{"compound": "ZnPd2Cu", "space_group": "Fm-3m", "method": "r2SCAN+rVV10", "electronic DOS in a window of about ±0.2 eV centered on the Fermi energy [states/eV per atom]": 0.161, "mean magnitude of the group velocity on the Fermi surface [10⁵ m/s]": 10.23}
{"compound": "Hf2TiSe3Te3", "space_group": "P3m1", "system": "pressurized to 1 GPa", "method": "r2SCAN+D3(BJ)", "electronic DOS in a window of about ±0.2 eV centered on the Fermi energy [states/eV per atom]": 0.233}
{"compound": "Y2Fe2CSi2", "space_group": "C2/m", "system": "at 3 GPa", "method": "PBEsol", "electronic DOS in a window of about ±0.2 eV centered on the Fermi energy [states/eV per atom]": 0.461}
{"compound": "Ta2NbMoP4", "space_group": "P3m1", "method": "HSE06", "electronic DOS in a window of about ±0.2 eV centered on the Fermi energy [states/eV per atom]": 0.270}